First-principles data

BeCN2 [I-4m2], +1% [001] uniaxial strain by r2SCAN meta-GGA -> E_strained − E_unstrained 1.173 meV per atom, tension-positive uniaxial stress 4.166 GPa
AlGa2N4Sc [P-42m], -0.8% (100) biaxial strain by PBEsol on HSE06 bands + SOC -> directionally averaged electron mobility at 300 K 944.4 cm²/Vs, mean mobility of electrons parallel to the strained plane at T = 300 K 917.7 cm²/Vs, electron mobility perpendicular to the strained plane at 300 K 997.8 cm²/Vs
Ga2MgS2Te2 [C2] by HSE06 hybrid DFT (remark: without LO-TO splitting) -> ω_max(Γ) 327 cm-1
chalcopyrite copper indium telluride, -1.5% (110) biaxial strain by DFT (PBEsol) (remark: doubtful: the gap is so narrow that the bands may be crossed or inverted) -> calculated minimum direct band gap 0.049 eV [observed: unstrained CuInTe2 (chalcopyrite, I-42d): band gap 0.95 eV (298 K)]
AcLaSSe3Tl2 [Pm] by optB86b-vdW -> orientationally averaged effective hole mass (harmonic average) 0.376 m0
LuRbTe2 [P63/mmc] by PET-MAD-S 1.6 (machine-learned potential) -> lowest ω_opt(Γ) (< 0 if imaginary) 26.48 cm-1, direction-averaged lattice contribution to the thermal conductivity at 300 K 2.660 W/(m K), in-plane (⊥ c) lattice thermal conductivity at 300 K 3.176 W/(m K), lattice thermal conductivity parallel to c (300 K) 1.628 W/(m K), direction-averaged lattice contribution to the thermal conductivity at 300 K with every element isotopically pure 2.692 W/(m K)
AlCo2Si2 [P-3m1] by r²SCAN+rVV10 -> calculated band gap 0.00 eV
Mo2TaW [P4/mmm] by SCAN (remark: doubtful: it includes the strain energy of another functional's geometry) -> formation energy from the elements -0.14 eV atom⁻¹
Al2CoFe [Fm-3m] by PET-OMAD-S (machine-learned potential) -> VRH shear modulus G 116.5 GPa, E_Hill 288.6 GPa, elastic constant C11 296.5 GPa, elastic constant C12 127.8 GPa, elastic constant C44 144.7 GPa, ν (Hill average) 0.239
dimolybdenum boride [P-31m] by DFT-LDA -> formation energy from the elements -0.13 eV atom⁻¹ [observed: Mo2B (I4/mcm): formation enthalpy -25.5 kcal/mol (298 K)]
Zn2STe [P-4m2], +1.6% uniaxial strain along [001], other dimensions held by Stillinger-Weber (force field) -> E_strained − E_unstrained 2.017 meV per atom, tension-positive uniaxial stress 1.647 GPa
RbK2InCl4 [P2/m], +1.5% biaxial strain in the (001) plane by HISS -> calculated band gap 4.58 eV
CdMgSc8Zr2 [I4/mmm], +1.6% (110) biaxial strain by AM05 -> calculated band gap 0.00 eV
AlGaNb2Sb2 [P-4m2] by mBEEF -> cell volume per atom 18.8 A^3/atom
AgInSnTe4 [I-4] by HSE06 hybrid DFT -> cell volume per atom 35.2 A^3/atom
GaN [Cmc21] by HSE06+BSE -> refractive index at λ = 589 nm from the Bethe–Salpeter equation 2.474 [observed: GaN (hexagonal, P63mc): refractive index 2.33 (at 1240 nm, at 1 eV)]
AlMoRh [I4mm] by DFT (PBEsol) -> lowest ω_opt(Γ) (< 0 if imaginary) 177.8 cm-1, ρ_ab (phonon-limited, 300 K) 25.38 μΩ cm, phonon-limited electrical resistivity ρ_c at 300 K 60.92 μΩ cm, λ_ep 0.439, electronic MFP λ_e (T = 300 K) 7.634 nm
YAl2S3 [P-3m1] by r2SCAN meta-GGA -> lowest ω_opt(Γ) (< 0 if imaginary) 114.4 cm-1
Ag2GeSiSr [I4mm] by DFT (PBEsol) -> ρ(300 K) 11.7 μΩ cm
Al2K2S3Se [P1] by r2SCAN meta-GGA -> effective mass of electrons 0.37 m0
HfSe [P63/mmc] by HISS -> lowest ω_opt(Γ) (< 0 if imaginary) 118.7 cm-1
AlLaPd2 [R-3m] by HSE06 hybrid DFT -> average DOS within approximately ±0.2 eV of the Fermi level 0.445 states/eV per atom, Fermi velocity averaged over the Fermi surface 6.394 10⁵ m/s, VRH shear modulus G 30.75 GPa, E_Hill 82.60 GPa, elastic constant C11 146.8 GPa, elastic constant C12 72.02 GPa
ZrPdGe [F-43m], on the lattice of TiPdGe by DFT (PBEsol) -> calculated minimum direct band gap 1.243 eV
HgPb2STe2 [P-3m1] by DFT-LDA -> average DOS within approximately ±0.2 eV of the Fermi level 0.169 states/eV per atom
CdTe2Zn [Pmm2] by DFT-LDA -> calculated minimum direct band gap 0.632 eV
HgMg2S4Zn [P3m1] by GLLB-SC -> effective mass of electrons 0.24 m0
MoW5 [P4/mmm], same cell size and shape as Nb5Mo by DFT (PBEsol) (remark: without LO-TO splitting) -> ω_max(Γ) 203 cm-1
AlNb4 [C2/m] by r2SCAN meta-GGA -> average DOS within approximately ±0.2 eV of the Fermi level 1.004 states/eV per atom
NiPt2Ta [I4/mmm] by DFT (PBEsol) (remark: without LO-TO splitting) -> ω_max(Γ) 199 cm-1
As2Ga6InP5 [R3m], -2.25% [11-20] uniaxial strain by DFT (PBEsol) (remark: without LO-TO splitting) -> ω_max(Γ) 377 cm-1
AlAs3Ga4P2 [R3m] by SevenNet-0 (machine-learned potential) -> cell volume per atom 22.5 A^3/atom
Cu2ZrP2 [P-3m1], on the lattice of Cu2ZrAs2 by DFT (PBEsol) -> average DOS within approximately ±0.2 eV of the Fermi level 0.157 states/eV per atom